Computed values

When orthorhombic InSn(010) [Cmme, orthorhombic] (4.6 Å thick) is calculated with PBE, the electron work function is 4.0 eV.

We ran PBE on the (111) surface of L12 NbCo3 [Pm-3m] (6.2 Å film) (remark: doubtful: it includes the strain energy of another functional's geometry) and found that its surface formation energy is 2.6 J/m².